Simulation summary

r2SCAN+rVV10//rev-vdW-DF2 predicts that the reaction Ru(cyclo[C(CHCH3)CHCHCHCHCH])* → Ru* + cyclo[C(CHCH3)CHCHCHCHCH]* on Ru(10-11) (remark: the same calculation in rev-vdW-DF2 missed its lab check; close to its periodic image, so may depend on the cell's size) has a reaction barrier measured from the adsorbed reactant of 1.20 eV.
optB88-vdW//rev-vdW-DF2 predicts that H abstraction from NH₃* forming NH₂* and H* on Ir(111) functionalized with 1.9 acac per nm² (1.61 nm² cell, acac: acetylacetonate) (remark: the same calculation in rev-vdW-DF2 missed its lab check on clean surfaces' barriers) has a reaction barrier measured from the adsorbed reactant of 1.36 eV and an E_a,rev (from separately adsorbed products) of 0.75 eV.
RPBE//rev-vdW-DF2 predicts that the elementary step Mo(OH)Cl₄* + * → MoCl₄* + OH* on Mo(111) (remark: the path may rise further; only an estimate, as no saddle converged; further bonds break past the saddle) has a reaction barrier measured from the adsorbed reactant of 0.01 eV.
rev-vdW-DF2 predicts that the reaction RuCl2(CO)2* → RuCl2(CO)* + CO* on Ru/Si-terminated CsCl-type RuSi(110) (remark: this method missed its lab check; further bonds break past the saddle) has a reaction barrier measured from the adsorbed reactant of 0.74 eV.
optB88-vdW//rev-vdW-DF2 predicts that the reaction CH2NH* → CH2* + NH* on Si-terminated tetragonal MoSi2(112) (remark: the same calculation in rev-vdW-DF2 missed its lab check; the surface itself rearranges) has a reaction barrier measured from the adsorbed reactant of 1.33 eV and an E_a,app (from the gas-phase reactant) of -0.43 eV.
r2SCAN+rVV10//rev-vdW-DF2 predicts that the reaction (Cp)* → cyclo[CCHCHCHCH]* + H* on Rh(111) precovered with 9.9 O per nm² (periodic surface cell of 1.01 square nanometres) (remark: the same calculation in rev-vdW-DF2 missed its lab check on clean surfaces' barriers; the layer rearranges into a higher form than its reference, and a lower one may exist; the search may have missed a lower arrangement of the layer; the slab's lower magnetic state isn't used) has a reaction barrier measured from the adsorbed reactant of 1.69 eV, an E_a,rev (from separately adsorbed products) of 0.37 eV and a ΔΔE_TS (covered − clean, each vs. gas phase) of 1.75 eV.
rev-vdW-DF2 gives the reaction TiNI2* → TiNI* + I* on N/Ti-terminated TiN(100) (remark: this method missed its lab check; the saddle has no imaginary mode on a rigid slab) a reaction barrier measured from the adsorbed reactant of 1.31 eV.
rev-vdW-DF2 predicts that the reaction chain-C6* → CCCC* + C2* on Si-terminated PtSi(011) (axes b < a < c) (chain-C6: a chain of bare carbon atoms) (remark: this method missed its lab check) has a reaction barrier measured from the adsorbed reactant of 2.01 eV.
RPBE//rev-vdW-DF2 predicts that the bond scission of adsorbed Ta(CH₃O)₃ that gives Ta(CH₃O)₂* and CH₃O* on the Si-terminated (101̄2) surface of TaSi₂ (remark: the surface itself rearranges; only an estimate, as no saddle converged) has a reaction barrier measured from the adsorbed reactant of 0.78 eV.
RPBE//rev-vdW-DF2 gives CH₃CCHC(CH₂)O(ads) → CH₃CCHCCH₂(ads) + O(ads) on Si-terminated NiSi₂(111) (remark: the barrier may be too low, as DFT didn't follow the whole path) a reaction barrier measured from the adsorbed reactant of 0.84 eV.
RPBE//rev-vdW-DF2 gives the reaction Al(C2H5)2(EtCp)* → Al(C2H5)(EtCp)* + C2H5* on Al/Co-terminated CoAl(110) a reaction barrier measured from the adsorbed reactant of 0.04 eV and an E_a,app (from the gas-phase reactant) of -0.53 eV.
r2SCAN+rVV10//rev-vdW-DF2 predicts that bond scission in Ti(CH₃)Cl* giving TiCl* and CH₃* on C49-TiSi₂(021) terminated by Si atoms (lattice constants a < c < b) (remark: the same calculation in rev-vdW-DF2 missed its lab check; the barrier may be too low, as DFT didn't follow the whole path) has a reaction barrier measured from the adsorbed reactant of 0.16 eV.
optB88-vdW//rev-vdW-DF2 predicts that the bond-breaking step that turns adsorbed CH₂NH into adsorbed CHNH plus hydrogen adatom on Co/Si-terminated CoSi(100) (remark: the same calculation in rev-vdW-DF2 missed its lab check) has a reaction barrier measured from the adsorbed reactant of 0.81 eV and an E_a,app (from the gas-phase reactant) of -1.10 eV.
optB88-vdW//rev-vdW-DF2 predicts that PO* → O* + P* on Si-terminated CoSi₂(111) (remark: the same calculation in rev-vdW-DF2 missed its lab check) has a reaction barrier measured from the adsorbed reactant of 0.85 eV.
optB88-vdW//rev-vdW-DF2 gives the reaction Ni(CH₂CHCH)* → Ni* + CH₂CHCH* on Al/Ni-terminated NiAl(110) (remark: the same calculation in rev-vdW-DF2 missed its lab check) a reaction barrier measured from the adsorbed reactant of 0.83 eV.
r2SCAN+rVV10//rev-vdW-DF2 predicts that the reaction CCHCH(O)CH2CC* → CCCH2CH(O)CC* + H* on W(110) (remark: the same calculation in rev-vdW-DF2 missed its lab check) has a reaction barrier measured from the adsorbed reactant of 0.89 eV.
RPBE//rev-vdW-DF2 gives Ta(NH₂)Br₂* → Ta(NH)Br₂* + H* on the N-terminated ε-TaN(101̄1) surface a reaction barrier measured from the adsorbed reactant of 1.13 eV.
optB88-vdW//rev-vdW-DF2 gives the reaction Al(CH3CH(CH2)CH3)I2* → AlI2* + CH3CH(CH2)CH3* on Al-terminated θ-CuAl2(001) (remark: the same calculation in rev-vdW-DF2 missed its lab check) a reaction barrier measured from the adsorbed reactant of 0.96 eV and an E_a,app (from the gas-phase reactant) of -1.28 eV.
r2SCAN+rVV10//rev-vdW-DF2 predicts that SiHCl(ads) → SiH(ads) + Cl(ads) on Si-terminated NbSi₂(101̄2) (remark: the same calculation in rev-vdW-DF2 missed its lab check; the saddle is mainly another motion than the bond's breaking) has a reaction barrier measured from the adsorbed reactant of 0.44 eV.
rev-vdW-DF2 predicts that scission of surface-bound CHCHCC into surface-bound CHCHC and a carbon adatom on the Al termination of Al₃Ti(110) (remark: this method missed its lab check) has a reaction barrier measured from the adsorbed reactant of 1.31 eV.
RPBE//rev-vdW-DF2 gives the reaction CH3N(C)CH2CN(CH)CH3* → CH3N(C)CH2C* + CH3NCH* on Ni(111) a reaction barrier measured from the adsorbed reactant of 0.53 eV.
r2SCAN+rVV10//rev-vdW-DF2 predicts that the reaction CoH(PF3)* → Co(PF3)* + H* on Co(0001) (remark: the same calculation in rev-vdW-DF2 missed its lab check; a ligand is bound by another atom than usual) has a reaction barrier measured from the adsorbed reactant of 0.06 eV.
r2SCAN+rVV10//rev-vdW-DF2 predicts that the reaction Ni(CH3N(CH2)CH2CH(CH3)O)* → Ni* + CH3N(CH2)CH2CH(CH3)O* on Ni-terminated δ-Ni2Si(100) (axes b < a < c) (remark: the same calculation in rev-vdW-DF2 missed its lab check; the barrier may be too low, as DFT didn't follow the whole path; DFT didn't follow the whole path) has a reaction barrier measured from the adsorbed reactant of 1.06 eV.
r2SCAN+rVV10//rev-vdW-DF2 gives the step c-[C(CH₂CH₃)(SiCl₂)CHCHCHCH](ad) → c-[C(CH₂CH₃)(SiCl)CHCHCHCH](ad) + Cl(ad) on the Si-terminated (011) facet of IrSi (b < a < c) (remark: the same calculation in rev-vdW-DF2 missed its lab check) a reaction barrier measured from the adsorbed reactant of 0.41 eV.
rev-vdW-DF2 predicts that the formation of SiH₃* and iPr-amd* from SiH₃N(C(CH₃)(NCH(CH₃)₂))(CH(CH₃)₂)* on the NiSi(111) surface terminated by Ni and Si atoms (iPr-amd: N,N'-diisopropylacetamidinate) (remark: this method missed its lab check) has a reaction barrier measured from the adsorbed reactant of 0.75 eV and an E_a,app (from the gas-phase reactant) of -0.61 eV.
optB88-vdW//rev-vdW-DF2 gives the reaction Al(CH3CH(CH3)O)(CH3)2* → Al(CH3CH(CH3)O)(CH3)* + CH3* on Al-terminated γ-TiAl(110) (remark: the same calculation in rev-vdW-DF2 missed its lab check; the top lies below the separated reactants or products) a reaction barrier measured from the adsorbed reactant of 0.00 eV and an E_a,app (from the gas-phase reactant) of -1.95 eV.
r2SCAN+rVV10//rev-vdW-DF2 gives the reaction CH3NCCH2* → CH3NCCH* + H* on Sc/Si-terminated ScSi(010) (axes c < a < b) (remark: the same calculation in rev-vdW-DF2 missed its lab check) a reaction barrier measured from the adsorbed reactant of 0.90 eV and an E_a,app (from the gas-phase reactant) of -2.02 eV.
optB88-vdW//rev-vdW-DF2 gives the reaction SiFI3* → SiI3* + F* on Si-terminated Mo3Si(110) (remark: the same calculation in rev-vdW-DF2 missed its lab check) a reaction barrier measured from the adsorbed reactant of 1.54 eV and an E_a,app (from the gas-phase reactant) of -0.82 eV.
r2SCAN+rVV10//rev-vdW-DF2 gives the reaction CH3CHCH2* → CH3CCH2* + H* on Al/Rh-terminated RhAl(110) (remark: the same calculation in rev-vdW-DF2 missed its lab check) a reaction barrier measured from the adsorbed reactant of 0.82 eV and an E_a,app (from the gas-phase reactant) of -0.37 eV.
rev-vdW-DF2 gives the reaction Hf(N(CH3)2)2(NH)* → Hf(N(CH3)2)(NH)* + N(CH3)2* on Hf/N-terminated HfN(100) (remark: this method missed its lab check; the program warned about an electronic state) a reaction barrier measured from the adsorbed reactant of 1.45 eV.
optB88-vdW//rev-vdW-DF2 predicts that the reaction Ru(Me-amd)2(CO)* → Ru(Me-amd)(CO)* + Me-amd* on Al-terminated RuAl(100) (Me-amd: N,N'-dimethylacetamidinate) (remark: the same calculation in rev-vdW-DF2 missed its lab check; the barrier may be too low, as DFT didn't follow the whole path) has a reaction barrier measured from the adsorbed reactant of 0.35 eV.
rev-vdW-DF2 gives the reaction Mo((CH3)3CNH)((CH3)3CN)(NH3)* → Mo((CH3)3CNH)((CH3)3CN)(NH2)* + H* on Mo/N-terminated β-Mo2N(001) (remark: this method missed its lab check; the program warned about an electronic state; the barrier may be too low, as DFT didn't follow the whole path) a reaction barrier measured from the adsorbed reactant of 0.78 eV.